Compound & System & Functional & Remark & Reacting C–H bond distance at the saddle point [Å] & Reacting H–Ru bond distance at the saddle point [Å] & Reacting C–Ru bond distance at the saddle point [Å] \\
\hline
bare Ru(0001) & reaction HfCp2Me2 → C12H15Hf* + H* (by C-H scission; HfCp2Me2 = bis(cyclopentadienyl)dimethylhafnium) at a full inhibitor layer of butanethiol (bound by BuSH → C4H9S* + ½ H2; 5.7 per nm²), less one molecule per cell,, 1.57 nm² cell & r²SCAN+rVV10 & an unconfirmed saddle; the inhibitors move aside, over an unknown barrier & 1.56 & 1.65 & 2.07 \\